DFT results

## ThMg₁₅ in P6̄m2, No. 187, Fᵢ
r²SCAN results
binding energy of an extra fluorine atom to the host lattice: 4.65 eV
volume change on inserting one F atom: 8.2 Å^3
change in the cell's net magnetic moment due to a single fluorine interstitial: 0.00 μ_B

## Li5As4 in C2/m, interstitial F
r²SCAN results
binding energy of an extra fluorine atom to the host lattice: 4.01 eV
volume change on inserting one F atom: 15.2 Å^3
change in the cell's net magnetic moment due to a single fluorine interstitial: 0.00 μ_B

## Ni7PdSi8 in P-1, interstitial F
r²SCAN results
binding energy of an extra fluorine atom to the host lattice: -0.02 eV
volume change on inserting one F atom: 15.3 Å^3
change in the cell's net magnetic moment due to a single fluorine interstitial: 0.00 μ_B

## Ti2V2C3 in C2/m, interstitial F
r²SCAN results
binding energy of an extra fluorine atom to the host lattice: 2.89 eV
volume change on inserting one F atom: 6.1 Å^3
change in the cell's net magnetic moment due to a single fluorine interstitial: 0.00 μ_B

## Nb₂V₂C₃ in C2/m, No. 12, Fᵢ
r²SCAN results
binding energy of an extra fluorine atom to the host lattice: 2.32 eV
volume change on inserting one F atom: 7.7 Å^3
change in the cell's net magnetic moment due to a single fluorine interstitial: 0.00 μ_B

## Al₅Ge in Cmmm, No. 65, Fᵢ
r²SCAN results
remark: sensitive to the k-mesh
binding energy of an extra fluorine atom to the host lattice: 2.62 eV

## Rh₇B₃ in P6₃mc, No. 186, Fᵢ
r²SCAN results
binding energy of an extra fluorine atom to the host lattice: -0.76 eV
volume change on inserting one F atom: 11.3 Å^3
change in the cell's net magnetic moment due to a single fluorine interstitial: 0.00 μ_B

## SrMg₅Ge₂ in Immm, No. 71, Fᵢ
r²SCAN results
binding energy of an extra fluorine atom to the host lattice: 5.08 eV
volume change on inserting one F atom: 5.0 Å^3
change in the cell's net magnetic moment due to a single fluorine interstitial: 0.00 μ_B

## Pd₅Al₂Si in Pbam, No. 55, Fᵢ
r²SCAN results
binding energy of an extra fluorine atom to the host lattice: 1.20 eV
volume change on inserting one F atom: 17.3 Å^3
change in the cell's net magnetic moment due to a single fluorine interstitial: 0.00 μ_B

## Hf₂MoC₃ in P3̄m1, No. 164, Fᵢ
r²SCAN results
remark: with the framework broken
binding energy of an extra fluorine atom to the host lattice: 1.38 eV

## LaNi2ZnAl4 in Immm, interstitial F
r²SCAN results
binding energy of an extra fluorine atom to the host lattice: 3.82 eV
volume change on inserting one F atom: 10.9 Å^3
change in the cell's net magnetic moment due to a single fluorine interstitial: 0.00 μ_B

## Hf2B3 in Cmcm, interstitial F
LDA results
binding energy of an extra fluorine atom to the host lattice: 2.38 eV
volume change on inserting one F atom: 9.6 Å^3
change in the cell's net magnetic moment due to a single fluorine interstitial: 0.00 μ_B

## Fe15Ir in Pm-3m, interstitial F
r²SCAN results
remark: with a doubt in its output
binding energy of an extra fluorine atom to the host lattice: 0.31 eV

## Ga₂MoO₆ in P4₂/mnm, No. 136, Fᵢ
r²SCAN results
remark: with one O atom pushed out of its site, may include the filling of a band, with the framework broken
binding energy of an extra fluorine atom to the host lattice: -0.41 eV

## BaNi₁₂B₆ in R3̄m, No. 166, Fᵢ
LDA results
binding energy of an extra fluorine atom to the host lattice: 0.72 eV
volume change on inserting one F atom: 10.4 Å^3
change in the cell's net magnetic moment due to a single fluorine interstitial: 0.00 μ_B

## ThUCu₄Si₄ in P4/mmm, No. 123, Fᵢ
r²SCAN results
remark: with the framework broken
binding energy of an extra fluorine atom to the host lattice: 1.45 eV